Ta3VO10 (No. 38) (+2.25% biaxial strain in the (100) plane, other dimensions held) was studied in PBE, where its energy relative to the unstrained cell equals 10.29 meV/atom and its mean in-plane stress, positive in tension equals 4.514 GPa.

Within PET-OMAD-S (machine-learned potential), Y2GeO5 (C2/c) (+0.8% biaxial strain in the (001) plane) is found to have an energy relative to the unstrained cell of 1.122 meV/atom and a mean in-plane stress, positive in tension of 1.571 GPa.

Within PBEsol, α-germanium monotelluride (+2% biaxial strain in the (0001) plane) is found to have an energy relative to the unstrained cell of 6.106 meV/atom and a mean in-plane stress, positive in tension of 1.927 GPa.

Within rigid-ion Morse (force field), scandia (No. 12) (-3.6% uniaxial strain along [001], other dimensions held) is found to have an energy relative to the unstrained cell of 17.57 meV/atom and a uniaxial stress, positive in tension of -13.49 GPa.

Within MACE-MPA-0 (machine-learned potential), Fe2Pt3Ni3 (No. 12) (+2% biaxial strain in the (001) plane, other dimensions held) is found to have an energy relative to the unstrained cell of 14.76 meV/atom and a mean in-plane stress, positive in tension of 8.453 GPa.

Ti2SO (Imm2) (+2% uniaxial strain along [100]) was studied in MACE-MPA-0 (machine-learned potential), where its energy relative to the unstrained cell equals 3.544 meV/atom and its uniaxial stress, positive in tension equals 4.143 GPa.

ordered Cs0.5Rb0.5GeCl3 (No. 6) (-0.8% uniaxial strain along [100]) was studied in SevenNet-0 (machine-learned potential), where its energy relative to the unstrained cell equals 0.080 meV/atom and its uniaxial stress, positive in tension equals -0.092 GPa.

wurtzite indium(III) phosphide (+2% uniaxial strain along [0001]) was studied in r²SCAN, where its energy relative to the unstrained cell equals 3.793 meV/atom and its uniaxial stress, positive in tension equals 2.364 GPa.

Within PBEsol, alpha-LiAlO2 (R-3m) (+1.2% biaxial strain in the (0001) plane) is found to have an energy relative to the unstrained cell of 3.188 meV/atom and a mean in-plane stress, positive in tension of 5.662 GPa.

CdZn5S6 (No. 8) (+2.4% biaxial strain in the (100) plane) was studied in Stillinger-Weber (force field), where its energy relative to the unstrained cell equals 8.658 meV/atom and its mean in-plane stress, positive in tension equals 2.819 GPa.

Within PBE+D3(BJ), ordered WS1.5Se0.5 (No. 8) (+1% biaxial strain in the (100) plane) is found to have an energy relative to the unstrained cell of 2.907 meV/atom and a mean in-plane stress, positive in tension of 2.718 GPa.

Ta5Ge3 (No. 140) (+1.5% biaxial strain in the (001) plane) was studied in PET-OMat-S (machine-learned potential), where its energy relative to the unstrained cell equals 8.442 meV/atom and its mean in-plane stress, positive in tension equals 5.213 GPa.

Ti3SeS2 (Cm) (-1.6% uniaxial strain along [100]) was studied in CHGNet 0.3.0 (machine-learned potential), where its energy relative to the unstrained cell equals 1.074 meV/atom and its uniaxial stress, positive in tension equals -1.442 GPa.

vacancy-ordered double perovskite cesium hexaiodostannate (+2% uniaxial strain along [001], other dimensions held) was studied in r²SCAN, where its energy relative to the unstrained cell equals 0.711 meV/atom and its uniaxial stress, positive in tension equals 0.275 GPa.

ordered Ge0.125Si0.875 (No. 215) (-2.4% biaxial strain in the (001) plane) was studied in GFN1-xTB (tight binding), where its energy relative to the unstrained cell equals 10.89 meV/atom and its mean in-plane stress, positive in tension equals -3.350 GPa.

Within CHGNet 0.3.0 (machine-learned potential), Li2FeCoP2 (No. 115) (+1% biaxial strain in the (001) plane) is found to have an energy relative to the unstrained cell of 0.879 meV/atom and a mean in-plane stress, positive in tension of 1.270 GPa.